DFT results

| compound | symmetry | case | functional | remark | result |
|---|---|---|---|---|---|
| copper indium sulfide (CuInS$_2$) | Pnma, no. 62 | (100) facet, 6.4 Å film | SOGGA | doubtful: it includes the strain energy of another functional's geometry | surface energy 0.44 J/m² |
| InGaS2 | I4/mcm | - | MS1 | - | volume 23.9 Å³ per atom |
| IrIn$_2$(100) | I4/mcm, no. 140 | 12.8 Å film | PBEsol | - | mean distance to the nearest neighbour 2.708 Å; distance between the film's outermost nuclei 12.21 Å; shortest distance between two atoms 2.685 Å |
| nickel tantalate (NiTa$_2$O$_6$) | P4$_2$/mnm, no. 136 | (100) facet, 7.1 Å film | r2SCAN+rVV10 | - | surface energy 1.61 J/m² |
| MnFeGe(010) | Pmmn, no. 59 | 9.4 Å film | HSE06 | doubtful: it includes the strain energy of another functional's geometry | surface energy 1.27 J/m² |
| Y$_3$Pd$_2$Ga$_3$Ge(10$\bar{1}$0) | P$\bar{6}$2m, no. 189 | 6.4 Å film | r²SCAN | - | density of states within about 0.2 eV of the Fermi level 0.603 states/eV per atom |
| TaW$_4$N$_5$ | Cm, no. 8 | neutral O$_{\mathrm{i}}$ defect, 30-atom cell, from the pure elements | LDA | doubtful: it includes the strain energy of another functional's geometry | formation energy 2.46 eV |
| Ruddlesden-Popper Ba$_2$ZrO$_4$(100) | I4/mmm, no. 139 | 8.3 Å film | r²SCAN | - | electron affinity 0.69 eV |
| Ni$_7$Li$_5$ | Pmm2, no. 25 | - | r²SCAN | - | formation energy 0.07 eV per atom |
| Cr$_3$Ga$_4$ | C2/m, no. 12 | vanadium atom occupying a Cr lattice site (next to 5 Cr and 7 Ga), 1 in 18 | r²SCAN | doubtful: the reference from which the result counts may be unsound | substitution energy -0.86 eV |
| Hf$_2$ZrPd$_9$ | P4/mmm, no. 123 | neutral Zr$_{\mathrm{Pd}}$ defect (site 3 of 4), 24-atom cell | SOGGA | doubtful: the average over energy may be far from the value at the Fermi level itself, and can even change the other way | density of states within about 0.4 eV of the Fermi level 0.383 states/eV per atom |
| BaZnIn$_6$ | P4/mmm, no. 123 | neutral H$_{\mathrm{i}}$ defect, 32-atom cell | r²SCAN | - | density of states within about 0.4 eV of the Fermi level 0.276 states/eV per atom |
| Ag$_5$In$_3$ | P3m1, no. 156 | neutral Vac$_{\mathrm{Ag}}$ defect (site 1 of 5), 32-atom cell | HSE06 | - | density of states within about 0.4 eV of the Fermi level 0.289 states/eV per atom |
| NbPtCuNi$_3$ | R3m, no. 160 | - | r²SCAN | - | formation energy -0.32 eV per atom |
| SrFeCoSi$_2$ | - | thin (100)-oriented layer, about 12 Å thick | PBEsol | - | density of states within about 0.2 eV of the Fermi level 0.652 states/eV per atom; spin polarisation near the Fermi level -9.27 %; largest spin moment on one atom 1.782 μB |
| MgLaNi$_2$Si$_2$ | P$\bar{3}$m1, no. 164 | - | SevenNet-l3i5 (machine-learned potential) | - | elastic constant C44 49.79 GPa; Poisson's ratio (Hill average) 0.309; longitudinal speed of sound in a polycrystal 5.607 km/s; transverse speed of sound in a polycrystal 2.948 km/s; elastic Debye temperature 383.6 K |